{"formula": "AgF₄Y", "sg": "I4₁md, #109", "xc": "DFT-r2SCAN", "electron effective mass for density of states calculations [m0]": 0.64, "N_C (300 K) [cm^-3]": 1.3e+19, "ΔE to next CB [eV]": 2.69, "effective hole mass [m0]": 14, "hole DOS effective mass [m0]": 16, "effective valence band density of states (300 K) [cm^-3]": 1.6e+21}
{"formula": "CdO₆PdTe", "sg": "P3̄1c, #163", "xc": "DFT-r2SCAN", "calculated smallest valence-to-conduction band separation at the same k-point [eV]": 2.06, "calculated SOC-corrected band gap [eV]": 2.03}
{"formula": "TlPb2Cl5", "sg": "P21/c", "xc": "r2SCAN+rVV10 shifted to the HSE06 gap", "real part of the refractive index for E ∥ c at 589 nm": 2.24, "real part of the refractive index for E ∥ b at 589 nm": 2.24, "refractive index n_a at 589 nm": 2.27}
{"formula": "ZrSnPo", "sg": "P4/nmm", "xc": "r2SCAN+rVV10", "450 nm reflectance [%]": 49, "550 nm reflectance [%]": 49, "633 nm reflectance [%]": 51, "650 nm reflectance [%]": 51}
{"formula": "PtSrZn", "sg": "P6₃/mmc, #194", "xc": "DFT-r2SCAN", "bulk modulus [GPa]": 65}
{"formula": "MgSc₄Y₅", "sg": "P2/m, #10", "xc": "DFT-r2SCAN", "⟨V_Bader⟩(Y) [Å^3]": 26.1, "⟨V_Bader⟩(Sc) [Å^3]": 31.7, "⟨V_Bader⟩(Mg) [Å^3]": 30.7}
{"formula": "Sc3AgGa", "sg": "Cmcm", "xc": "DFT-r2SCAN", "Sc–Ag nearest-neighbor distance [Å]": 2.90, "Sc–Ga nearest-neighbor distance [Å]": 2.91}
{"formula": "Ta5Nb4Pd", "sg": "P4/mmm", "xc": "DFT-r2SCAN", "Ta 5d PDOS per atom integrated over occupied states": 3.9, "occupied Ta 5d band centre relative to E_F [eV]": -1.83, "Nb 4d PDOS per atom integrated over occupied states": 4.3, "occupied Nb 4d band centre relative to E_F [eV]": -1.77, "Pd 4d PDOS per atom integrated over occupied states": 9.1, "occupied Pd 4d band centre relative to E_F [eV]": -4.09}
{"formula": "Nb15MoO41", "sg": "C2", "xc": "DFT-r2SCAN", "E_f [eV atom⁻¹]": -2.8}
{"formula": "HgO₈Re₂", "sg": "P3̄, #147", "xc": "DFT-HSE06", "calculated smallest valence-to-conduction band separation at the same k-point [eV]": 4.52, "calculated SOC-corrected band gap [eV]": 4.33, "calculated minimum vertical band gap in the presence of SOC [eV]": 4.44}
{"formula": "Au₆InSn", "sg": "I4/mmm, #139", "xc": "DFT-r2SCAN", "CIELAB lightness L*": 86, "a*": 3, "CIELAB b*": 5, "CIELAB chroma C*": 6}
{"formula": "MoNi₅Pt₆", "sg": "Cmmm, #65", "xc": "DFT-r2SCAN", "mean net atomic charge of Mo from Bader analysis [e]": 1.24, "mean net atomic charge of Ni from Bader analysis [e]": 0.34, "mean net atomic charge of Pt from Bader analysis [e]": -0.49}